According to HSE06 + spin-orbit coupling, rhombohedral AgRhS<sub>2</sub> (No. 166) has a S<sub>a</sub> (undoped, 900 K) of -694 μV K⁻¹ and a S<sub>c</sub> (undoped, 900 K) of -631 μV K⁻¹. At the r2SCAN+rVV10 level, tetragonal Ba<sub>4</sub>Ga<sub>4</sub>SnSe<sub>12</sub> (No. 114) (at 300 kelvin) shows a 50% quantile of the κ<sub>L</sub>-weighted phonon frequency distribution for a 100 nm grain size of 32 cm-1 and a 90% quantile of the κ<sub>L</sub>-weighted phonon frequency distribution for a 100 nm grain size of 80 cm-1. At the r2SCAN + spin-orbit coupling level, n-type conduction in rhombohedral Ca<sub>2</sub>Pt<sub>3</sub>O<sub>8</sub> (No. 166) shows a Seebeck coefficient (1e+18 cm⁻³ doping, 600 K) of -762 μV K⁻¹, a Seebeck coefficient (1e+19 cm⁻³ doping, 600 K) of -564 μV K⁻¹, a Seebeck coefficient (1e+20 cm⁻³ doping, 600 K) of -365 μV K⁻¹ and a Seebeck coefficient (1e+21 cm⁻³ doping, 600 K) of -165 μV K⁻¹. According to r2SCAN meta-GGA, monoclinic YbGa<sub>4</sub> (No. 12) has a pressure derivative of the highest mode frequency of 6.0 cm-1/GPa, a γ<sub>i</sub> of the highest-frequency mode of 1.52, a smallest Gruneisen parameter of phonon modes at 50 cm-1 and above of 1.28 and a bulk modulus of elasticity of 66 GPa. According to r2SCAN meta-GGA, Mg4Se3S (Pm-3m) (at 300 K) has a cubic anharmonicity of the forces at classical thermal amplitudes as a percentage of the harmonic term of 18, a four-phonon scattering as a percentage of all scattering of heat-carrying phonons of 17 and a 100 × κ<sub>C</sub>/(κ<sub>P</sub> + κ<sub>C</sub>) of 4. At the HSE06 + spin-orbit coupling level, n-type conduction in monoclinic HfZrTiNi<sub>3</sub>PdAs<sub>4</sub> (No. 6) shows a Seebeck coefficient (1e+18 cm⁻³ doping, 300 K) of -5 μV K⁻¹, a Seebeck coefficient (1e+19 cm⁻³ doping, 300 K) of -5 μV K⁻¹, a Seebeck coefficient (1e+20 cm⁻³ doping, 300 K) of -10 μV K⁻¹ and a Seebeck coefficient (1e+21 cm⁻³ doping, 300 K) of -46 μV K⁻¹. At the r2SCAN meta-GGA level, B2 RuAl shows an electron–phonon mass-enhancement parameter λ of 0.38, a share of the total EPC constant due to the three lowest-frequency phonon branches of 86 %, a superconducting transition temperature of 0.25 K, a T<sub>c</sub> (anisotropic) of 0.34 K, a superconducting transition temperature from the McMillan formula of 0.28 K and a T<sub>c</sub>^AD of 0.28 K. According to r2SCAN+rVV10, tetragonal CuInSe<sub>2</sub> (No. 121) (at 300 kelvin) has an ω at 50% κ<sub>ph</sub> accumulation of 31 cm-1 and an ω at 90% κ<sub>ph</sub> accumulation of 60 cm-1.